{"compound": "Cs3BiTe3", "space_group": "No. 160", "method": "HSE06", "calculated bandgap energy [eV]": 1.70}
{"compound": "MgCd3Hg3S7", "space_group": "No. 8", "method": "LDA", "formation energy [eV atom⁻¹]": -0.68}
{"compound": "RbK2TeH", "space_group": "No. 123", "system": "bismuth on the tellurium site, on 1 of 8 sublattice sites", "method": "r2SCAN+D3(BJ)", "net spin magnetic moment per cell [Bohr magnetons]": 1, "highest spin magnetic moment among all atomic sites [Bohr magnetons]": 0.648}
{"compound": "Zr6FeGa2", "space_group": "No. 189", "system": "neutral nitrogen interstitial defect, 27-site supercell, all Δμ = 0 relative to the elemental phases", "method": "HSE06", "remark": "doubtful: it includes the strain energy of another functional's geometry", "formation energy [eV]": -2.88}
{"compound": "Nb4AlB", "space_group": "P4/mcc", "system": "neutral Nb vacancy, 24-atom cell, from the pure elements", "method": "GGA-PBEsol", "formation energy [eV]": 4.04}
{"compound": "BiGaO3", "space_group": "No. 14", "system": "(001) face, 11.3-Å-thick slab", "method": "HSE06", "calculated bandgap energy [eV]": 4.23}
{"compound": "Ti5NbZn6", "space_group": "No. 71", "system": "(001) face, 5.9-Å-thick slab", "method": "PBEsol+DMFT", "calculated bandgap energy [eV]": 0.00}
{"compound": "Cs2NbSBr5", "space_group": "I4mm", "system": "Bi substituting for S, 1 in 4", "method": "MVS", "remark": "doubtful", "net spin magnetic moment per cell [Bohr magnetons]": 0.999, "highest spin magnetic moment among all atomic sites [Bohr magnetons]": 0.781}
{"compound": "HfVF6", "space_group": "No. 225", "method": "DD-r2SCANH", "calculated gap between the highest occupied and lowest unoccupied levels [eV]": 6.441, "highest spin magnetic moment among all atomic sites [Bohr magnetons]": 2.493}
{"compound": "WMo3STe7", "space_group": "Cm", "system": "neutral Te vacancy (site 3 of 7), 24-atom cell", "method": "r2SCAN+rVV10", "mean radial displacement of the defect's first coordination shell (positive outward) [angstrom]": -0.099, "maximum displacement of a host atom from its unrelaxed position [angstrom]": 0.135}
{"compound": "Zr2TiSnO8", "space_group": "No. 21", "method": "LDA", "remark": "doubtful: it includes the strain energy of another functional's geometry", "formation energy [eV atom⁻¹]": -3.21}
{"compound": "GaAl3N2As2", "space_group": "No. 156", "method": "GGA-PBEsol", "average DOS within approximately ±0.4 eV of the Fermi level [states/eV per atom]": 0.131}
{"compound": "Ca3La2", "space_group": "No. 166", "system": "neutral vacancy on the lanthanum sublattice, 35-atom cell, Ca-rich growth conditions", "method": "r²SCAN", "formation energy [eV]": 1.84}
{"compound": "CoV2S4", "space_group": "No. 12", "method": "GGA-PBEsol", "average distance from V to its 6 nearest neighbors [angstrom]": 2.353}
{"compound": "LaInOSe2", "space_group": "No. 39", "system": "(110) face, 5.3-Å-thick slab", "method": "HSE06", "electron affinity (EA) [eV]": 3.07}
{"compound": "Hf2SnSe6", "system": "neutral Se vacancy in a sheet, 36-atom cell", "method": "HSE06", "thickness between the outermost atoms [angstrom]": 3.474, "mean radial displacement of the defect's first coordination shell (positive outward) [angstrom]": 0.258, "maximum displacement of a host atom from its unrelaxed position [angstrom]": 0.549}